Simulation summary

1. w-aluminum nitride, Zr substituting for Al paired with Mg substituting for Al, charge -1, spin 1/2, about Cs symmetry, nucleus: Zr with 5 N at 1.99 to 2.73 Å, part of the defect and with the most spin: DD-PBE0 on HSE06 geometries (remark: hardly checked against measurements for such a metal; much of the isotropic part may be the PAW potential's error; the isotropic part is numerically unsure by about 3 MHz; the orbital term is left out, and may be large; the isotropic part lacks core polarization) isotropic ⁹¹Zr hyperfine coupling a 108 MHz